amorphous In-Zn-O with In:Zn = 2:1, O atom (bonded to 2 In and 2 Zn at 1.92 to 2.39 Å), defect-free, quenched sample 1 | HSE06 on r²SCAN geometries (remark: such values missed their lab check; a learned potential made the glass) | ¹⁷O QCC (C_Q) 1.52 MHz
acetone adsorbed on hydroxylated anatase TiO2(001), with 4.7 terminal OH per nm², coverage 0.78 per nm², reacted: C3H7O2 (with OH from the surface, on Ti) | HSE06-D3//r²SCAN+rVV10 (remark: not checked against measurements; the real surface's reconstruction is left out; other products may be lower) | E_ads for reactive adsorption from the gas phase (negative if exothermic) -0.95 eV
gas-phase dissociative electron attachment e⁻ + SiMe(SH) → SiMe⁻ + SH | PBE0-D3(BJ)//ωB97X-D3(BJ) (remark: not checked against measurements) | thermochemical threshold at 0 K 2.87 eV
θ-Al2O3 (C2/m), vacancy of Al, charge +2, spin 3/2, on the Al site with 4 O at a mean 1.77 Å, about C1 symmetry, nucleus: O with 1 O at 1.32 Å and 1 Al at 2.16 Å, 6.36 Å from the atom with the most spin | r²SCAN on HSE06 geometries (remark: a lower, rearranged state exists; the state is in doubt; the ground state is unsure; in a test radical the isotropic part was over 25% off the all-electron value) | isotropic part of the ¹⁷O hyperfine tensor -28.4 MHz | b(¹⁷O) in A∥ = a + 2b -33.8 MHz
near-interface Si dangling bond backed by three C, SiO2 on the polar faces of 4H-SiC, model 2, 0.7 Å into the 4H-SiC from interface 1, the Si face, (0001), of 4H-SiC against SiO2, total charge 0, reaction: Si• + H2 → Si-H + H | RPBE + transition-state theory with a kT/h prefactor (remark: one path at one site in one model; no saddle lies above both ends; the same calculation in HSE06 missed its lab check) | base-10 logarithm of the zero-point-corrected forward rate in s⁻¹ at 125 °C 5.9 | base-10 logarithm of the zero-point-corrected forward rate in s⁻¹ at 400 °C 9.0
clean Cu(111), Ru atom (bonded to 4 O, and to Cu of the surface) of intact adsorbed RuO4, coverage 1.14 per nm² | PBEsol ΔSCF on r²SCAN+rVV10 geometries (remark: not checked against measurements; less sure for a transition metal in a compound) | Ru 3d5/2 binding energy shift relative to Ru bonded to 4 O in gas-phase RuO4, with the work function of the adsorbate-free surface added -8.53 eV
orthorhombic Pca2_1 HfO2 doped with Sn on 6.25% of the cation sites, with uncompensated vacancies on 1.56% of the O sites, stress-free, one quasi-random Hf30Sn2O63 cell, single domain, axis 1 the long one and 3 along the polarization as counted from fluorite | PBEsol (remark: not checked against measurements) | piezoelectric charge constant d33 -1.8 pm/V | piezoelectric charge constant d31 -3.7 pm/V | piezoelectric charge constant d32 -2.2 pm/V | piezoelectric charge constant d15 -3.4 pm/V | piezoelectric charge constant d24 7.4 pm/V | substrate-clamped piezoelectric response d33,f along c -3.54 pm/V
gaseous BCl(NEtMe), name: chloro(ethylmethylamido)boron | ωB97M-V//ωB97X-D3(BJ) (remark: not checked against measurements) | vertical ionization energy 7.64 eV | AIE 6.11 eV | EA_v 0.15 eV | EA_ad 0.66 eV | anion vertical detachment energy 1.24 eV
cubic GaP, F atom occupying a P lattice site, neutral, F relaxed off the site, like an interstitial beside a vacancy, 1e20 defects/cm³ | r²SCAN + T-matrix and Boltzmann transport (remark: this method missed its lab check) | average phonon-defect scattering rate at 0.5 THz 0.041 ns⁻¹ | average phonon-defect scattering rate at 1 THz 0.78 ns⁻¹ | average phonon-defect scattering rate at 1.5 THz 6.1 ns⁻¹ | average phonon-defect scattering rate at 2 THz 56 ns⁻¹ | average phonon-defect scattering rate at 3 THz 69 ns⁻¹
bare CoSi2(111), ending in a Si-Co-Si trilayer, N atom (in C2H8NSi; bonded to 2 C and Si, and to Si of the surface) of reacted SiH3(NMe2) (split into C2H8NSi (on Co and Si) and H (on Co and Si)), coverage 0.91 per nm² | r²SCAN on r²SCAN+rVV10 geometries (remark: other products may be lower) | ground-state Bader charge of N -1.63 e | q_Bader(N) with the core hole (hole charge included) -1.40 e | Bader electron gain ΔN of the adsorbate in response to core ionization (overestimates the transferred charge) 0.53
ion-pair production in the gas phase (e + MoCl2Br → MoClBr⁺ + Cl⁻ + e) | PBE0-D3(BJ)//ωB97X-D3(BJ) (remark: not checked against measurements) | thermochemical threshold at 0 K 8.94 eV
unsupported 6-cation-layer (001) slab cleaved from ferroelectric o-Hf0.5Zr0.5O2 (Pca21), polar axis c, Hf and Zr in alternate planes, 1×2 cell, with 2 × (OH⁻ added on the positive face and H⁺ added on the negative face), doped with 1 Ti for Hf per 53 Å² cell, dopants in the outermost cation layer at the polarization's positive face | PBEsol on r²SCAN+rVV10 geometries (remark: not checked against measurements) | energy of solution of rutile TiO2 with formation of monoclinic HfO2 -0.684 eV per Ti
p-OSG (SiCOH) with 2 CH3 per 3 Si (cell composition Si27C18O45H54), one HCl molecule, at one cell's bottleneck, centred 3.06 Å from the nearest atom of the undisturbed glass, closest contact H to H 2.10 Å | r²SCAN on r²SCAN+rVV10 geometries (remark: not checked against measurements; the glass is a bond-switching model; a lower path may be missing; the top is approximate, as no saddle converged) | gas permeation barrier, taken as the maximum insertion energy along the easiest path through the glass with respect to the free gas -0.10 eV | diffusion activation energy E_D (maximum along the most favourable pathway through the glass, measured from the most stable site) 0.17 eV
gaseous LuH3, name: lutetium trihydride | ωB97M-V//ωB97X-D3(BJ) | E(cation//rearranged cation) − E(cation//neutral) -2.23 eV | change in anion energy upon geometry optimization from the neutral structure -0.36 eV
fluorine-terminated (0001) surface of α-quartz SiO2 (9.7 F atoms per nm²), etch step (*O)2SiF2 + HF(g) + HF(g) → (*O)SiF3 + *OH + HF(g) (HF breaking the Si-O back bond, with a second HF as the proton's relay), 1.44 nm² cell | rev-vdW-DF2//r²SCAN+rVV10 (remark: r2SCAN+rVV10 missed its lab check on barriers) | E(TS) − E(adsorbed reactants) 0.89 eV | saddle-point energy relative to the separated-reactant asymptote 0.38 eV | energy barrier for the back reaction from the adsorbed product complex 0.64 eV
aqueous conversion of [Ce(HO2)2(OH)(H2O)3] (capped trigonal prismatic, doublet, ligand bound by 2 O and 1 OH, protonated at O and coordinated O) to [Ce(HO2)2(OH)(H2O)4] (square antiprismatic, doublet, ligand bound by 2 O and 1 OH, protonated at O and coordinated O), balanced by liquid water; ligand, in any protonation state: peroxide | ωB97M-V/SMD//B3LYP-D4 with 12 explicit outer waters and a learned potential's vibrations (remark: not checked against measurements; unsure by about 10 kJ/mol) | standard ΔG at 25 °C 11.0 kJ mol⁻¹
Ge(111) surface with its remaining dangling bonds terminated by H, reaction Cl* + H* → HCl(g) (recombinative desorption) at two neighbouring top atoms (Ge-Cl and Ge-H), 1.25 nm² cell | RPBE//r²SCAN+rVV10 (remark: r2SCAN+rVV10 missed its lab check on barriers; no saddle was found) | activation energy E_a 1.65 eV
CH3CH2CH3 on the silicon-terminated PtSi(011) surface, Miller index referred to axes b < a < c | rev-vdW-DF2 | ΔZPE of adsorption 0.01 eV | net atoms-in-molecules (AIM) charge of the adsorbate -0.04 e | change in work function due to adsorption of one adsorbate per 1.58 nm² -0.06 eV | maximum harmonic vibrational wavenumber of the adsorbate 2998 cm⁻¹
H atom transfer from adsorbed N(CH3)2 to the Al-terminated θ-CuAl2(001) surface, leaving CH3NCH2* | rev-vdW-DF2 (remark: this method missed its lab check; the barrier may be too low, as DFT didn't follow the whole path) | activation energy from the adsorbed reactant 0.96 eV
single Cu adatom on clean TiC(100) | RPBE (remark: the same calculation in r2SCAN+rVV10 missed its lab check on metal adatoms) | energy change on adsorbing an isolated atom on the surface (negative if bound) -1.830 eV
InGaZnO4 in the amorphous phase, O atom (bonded to 2 Ga and 1 Zn; 2.61 Å from the defect) at interstitial H (charge -1; as H on metal; nearest metals Zn at 1.7 Å, Zn at 1.7 Å, Ga at 2.8 Å, Zn at 3.4 Å and Ga at 3.5 Å) | LAK on r²SCAN geometries (remark: such values missed their lab check; a learned potential made the glass; usually not the lowest form at this charge; includes a lasting rearrangement of the glass) | ¹⁷O QCC (C_Q) 4.01 MHz
clean Ru(0001), reaction [C6H15O3Si]* + Ru(PhEt)(Et-chd) → [C6H15O3Si]Ru(PhEt)* + Et-chd (Ru(PhEt)(Et-chd) = (1-ethyl-1,4-cyclohexadiene)(ethylbenzene)ruthenium) at a full inhibitor layer of trimethoxy(propyl)silane (bound by Si(nPr)(OMe)3 → SiC6H15O3* + ½ H2; 1.9 per nm²), 1.57 nm² cell, gas at 10 Pa | transition-state theory on rev-vdW-DF2//r²SCAN+rVV10 (remark: not checked against measurements; from a constrained structure, not a true saddle; the products lie above the transition state; with estimated vibrations) | Arrhenius activation energy of the surface reaction starting from the adsorbed state at 250 °C 2.49 eV | log10 of the rate constant from the adsorbed state in s⁻¹ at 250 °C -9.0 | log10 γ (γ = reaction probability per collision) at 250 °C -24.4
SiCl3OH* → SiCl3* + OH* on Si-terminated tetragonal WSi2(112) | rev-vdW-DF2 (remark: not checked against measurements) | reaction energy with each species adsorbed separately -1.12 eV
ordered Hf0.5Zr0.5O2 (Pc), interstitial H, net spin 0 μB at charge +1 and 1 μB at charge 0 | r²SCAN (remark: one charge is never the lowest (negative U); from an extrapolated curve; such barriers missed their lab check, and real ones can be far lower) | classical barrier for electron capture at charge state +1 (configuration-coordinate diagram) 0.22 eV | Marcus barrier height for electron trapping at the defect with charge +1 0.24 eV
W/W via interface, bcc (110) on both sides, with 12.3 Cl atoms/nm² at the interface, listed from the bottom up, close-packed rows parallel | r²SCAN (remark: an idealized interface; a lower structure may exist) | areal Bader charge density of the Cl -7.6 e/nm²
OH on S's site in free-standing monolayer 1T-ZrS2 | r²SCAN+rVV10 (remark: depends on the cell's size; such values missed their lab check) | (-1/0) CTL above the VBM 1.97 eV | (-1/0) CTL below the CBM -0.44 eV | vacuum-aligned ε(0/-1) -4.83 eV
amorphous In-Zn oxide (In:Zn = 1:3), O atom (bonded to 1 In and 3 Zn at 2.02 to 2.17 Å) (the higher in coupling of 2 such), defect-free, quenched sample 4 | r²SCAN (remark: such values missed their lab check; a learned potential made the glass) | ¹⁷O QCC (C_Q) 3.31 MHz | asymmetry η_Q of the quadrupole coupling tensor 0.42
F diffusion into the stepped Mo(321) surface, 1.8 F atoms/nm², from its most stable site up to 2.15 Å deep to that 2.15 to 4.3 Å deep | BEEF-vdW on rescaled rev-vdW-DF2 geometries (remark: not checked against measurements; a host atom moved far off its site) | overall classical barrier height (ZPE excluded) 0.75 eV
amorphous HfO2 between W(110) electrodes with 6.2 more O per nm², W atom (bonded to 3 O at 2.06 to 2.27 Å and 5 W at 2.65 to 3.13 Å; in the electrode's outer plane) in a stack | r²SCAN ΔSCF (remark: atoms' shifts narrowly missed their lab check; one small model of the interface; the stack has a lower, rebuilt form) | W 4f7/2 core-level binding energy referenced to E_F and calibrated against one experimental peak 31.59 eV | W 4f binding energy shift relative to the average peak position in the electrode interior 0.52 eV
(C_O + F) near the a-SiO2/a-InGaZnO4 interface (model 2), 4.0 Å into the amorphous InGaZnO4 from interface 1 | HSE06 (remark: one site in one model; includes a wider rearrangement of the stack; an unsure charge correction; not checked against measurements) | dissociation energy for release of a free F atom, defect charge q = +3 in both initial and final states 6.94 eV | energy gain on capture of a free F atom (positive if bound), Fermi level at the a-InGaZnO4 valence band maximum 2.41 eV | dissociation energy for release of a free F atom, E_F at midgap of a-InGaZnO4 3.72 eV | F binding energy with E_F at the conduction band edge of a-InGaZnO4 (free-atom reference, positive = bound) 5.35 eV
the gas-phase dissociative ionization e⁻ + CHF=CH → C2HF⁺ + H + 2 e⁻, parent molecule: 2-fluorovinyl radical | r²SCAN-D4//ωB97X-D3(BJ) (remark: not checked against measurements) | thermochemical threshold at 0 K 13.16 eV
beta-Si3N4, Mg-H pair (Mg_Si–H_i), charge 0, spin 1/2, about Cs symmetry, nucleus: Si with 4 N at 1.74 Å, 3.3 Å from the atom with the most spin, mean of 2 alike | r²SCAN on HSE06 geometries (remark: the isotropic part lacks core polarization) | ²⁹Si isotropic hyperfine coupling constant 4.53 MHz | anisotropic ²⁹Si hyperfine constant b (A∥ = a + 2b) -0.47 MHz